First-principles data

| formula | method | remark | result |
|---|---|---|---|
| Pm-3m Sc3InN(111) on R3m Sb2TeSe2(0001) | r2SCAN+rVV10 | this method failed a lab check: work of separation | work of interfacial separation 1.62 J/m^2 |
| D88 pentatitanium trisilicide (10-11)/C49 zirconium disilicide (021) | r2SCAN+rVV10 | - | work of interfacial separation 3.08 J/m^2; minimum interfacial distance 2.30 Å; contact potential across the interface -1.33 eV |
| strontium(001) bonded to carbon(110) (diamond type) | r2SCAN+rVV10 | this method failed its lab check | work of separation (WoS) 2.37 J/m^2; adhesion work (no more than twice the surface energy of the metal) 0.84 J/m^2; wetting angle 0 ° |
| monoclinic niobium diantimonide (001)/hexagonal manganese bismuth (10-10) | r2SCAN+rVV10 | - | work of interfacial separation 1.49 J/m^2; minimum interfacial distance 2.74 Å; contact potential across the interface -0.65 eV |
| monoclinic Y2MoO6(010)/orthorhombic distrontium silicide (001) | r2SCAN+rVV10 | - | work of interfacial separation 1.25 J/m^2; minimum interfacial distance 2.40 Å; interface dipole 2.18 eV |
| 4H silicon carbide (10-10)/cubic cesium lead fluoride (100) | r2SCAN+rVV10 | - | work of interfacial separation 0.97 J/m^2; minimum interfacial distance 1.67 Å; interface dipole 1.73 eV |
| hexagonal zinc(0001)/rhombohedral arsenic(0001) | r2SCAN+rVV10 | - | work of interfacial separation 0.61 J/m^2; minimum interfacial distance 2.59 Å; contact potential across the interface -0.28 eV |
| aluminum(111) bonded to rutile-structured magnesium fluoride (101) | r2SCAN+rVV10 | this method failed a lab check: a work of adhesion's change between two substrates | work of separation (WoS) 0.33 J/m^2; adhesion work (no more than twice the surface energy of the metal) 0.33 J/m^2; wetting angle 133 ° |
| monoclinic alumina(100)/cubic aluminum antimonide (110) | r2SCAN+rVV10 | - | work of interfacial separation 0.22 J/m^2; minimum interfacial distance 3.35 Å; interface dipole 0.08 eV |
| Fm-3m ThSe(100) on P63/m Si3N4(10-10) | r2SCAN+rVV10 | this method failed a lab check: work of separation | work of interfacial separation 2.39 J/m^2 |
| cubic rubidium fluoride (100)/hexagonal Al5C3N(0001) | r2SCAN+rVV10 | - | work of interfacial separation 0.50 J/m^2; minimum interfacial distance 1.92 Å; interface dipole -3.73 eV |
| trigonal discandium carbide (0001)/cubic SrTl(111) | r2SCAN+rVV10 | - | work of interfacial separation 1.97 J/m^2; minimum interfacial distance 3.12 Å; contact potential across the interface 0.74 eV |
| F-43m InSb(110) on Pnma MoO3(100) | r2SCAN+rVV10 | - | work of interfacial separation 0.26 J/m^2; minimum interfacial distance 2.06 Å; interface dipole -2.09 eV |
| Pnma TiSi(001) on P-3m1 HfSe2(0001) | r2SCAN+rVV10 | this method failed a lab check: work of separation | work of interfacial separation 0.83 J/m^2 |
| Au(001) on IrO2(100) (rutile structure) | r2SCAN+rVV10 | - | work of separation (WoS) 1.53 J/m^2; adhesion work (no more than twice the surface energy of the metal) 1.53 J/m^2; wetting angle 84 °; interfacial separation 1.68 Å |
| cubic Laves phase ZrW2(110)/rhombohedral germanium telluride (11-20) | r2SCAN+rVV10 | this method failed a lab check: work of separation | work of interfacial separation 3.14 J/m^2 |
| cubic gallium antimonide (110)/orthorhombic Si2CN4(100) | r2SCAN+rVV10 | - | work of interfacial separation 0.81 J/m^2; minimum interfacial distance 1.93 Å; interface dipole -1.15 eV |
| orthorhombic CaAg(111)/cubic indium arsenide (110) | r2SCAN+rVV10 | this method failed a lab check: work of separation | work of interfacial separation 1.37 J/m^2 |
| tin(100) bonded to molybdenum disilicide-structured tungsten disilicide (001) | r2SCAN+rVV10 | - | work of separation (WoS) 1.73 J/m^2; adhesion work (no more than twice the surface energy of the metal) 1.19 J/m^2; wetting angle 0 °; interfacial separation 2.51 Å |
| ZnPS3 in bilayer form | r2SCAN+rVV10 | this method failed a lab check: work of separation | interlayer separation energy 0.256 J/m^2 |
| calcium(001) bonded to orthorhombic perovskite-structured lanthanum scandate (001) | r2SCAN+rVV10 | this method failed a lab check: a work of adhesion's change between two substrates | work of separation (WoS) 1.17 J/m^2; adhesion work (no more than twice the surface energy of the metal) 1.10 J/m^2; wetting angle 0 ° |
| Pm-3m CsBr(110) on P-43m Cu3NbS4(110) | r2SCAN+rVV10 | - | work of interfacial separation 0.59 J/m^2; minimum interfacial distance 2.31 Å; interface dipole -1.17 eV |
| rhombohedral barium titanate (11-20)/zircon-type NbBO4(100) | r2SCAN+rVV10 | - | work of interfacial separation 1.89 J/m^2; minimum interfacial distance 1.94 Å |
| P42/mnm GeO2(100) on R-3c Ba3W2O9(11-20) | r2SCAN+rVV10 | - | work of interfacial separation 0.40 J/m^2; minimum interfacial distance 2.97 Å; interface dipole 1.45 eV |